DFT results

At the r2SCAN ΔSCF on r2SCAN+rVV10 geometries level, an O atom (in C5H5MgO3; bonded to 2 O) of the adsorbed product of the step O-Mg(C5H5)* + O3 → O-Mg(C5H5O3)* (earlier: MgCp2 binds at O-H and loses Cp as CpH) on α-cristobalite SiO2(101) with 4.9 single silanols per nm² (coverage 0.61 per nm²) (remark: not checked against measurements; the product may have lower forms) shows an initial-state part of the O 1s shift (relative to O bonded to 2 O in gaseous O3) of -5.39 eV.

According to r2SCAN ΔSCF on r2SCAN+rVV10 geometries, a surface O atom (bonded to H and 2 La, and to C of the adsorbate; donating an H bond to O; 0.1 Å above the adsorbate-free surface's top heavy atom) beside intact adsorbed HCOOH on hydroxylated (0001) slab of hexagonal La<sub>2</sub>O<sub>3</sub> (OH coverage: 10.0 nm⁻²) (coverage 0.83 per nm²) (remark: its lab check passed, but had no case like this; one of several forms of this termination; the surface is metastable, as it has a lower form; the substrate's O line converged slowly; at best metastable, as a reacted form is lower; a bond of the surface opens) has an O 1s BE shift from the substrate line (initial-state part only) of 2.56 eV.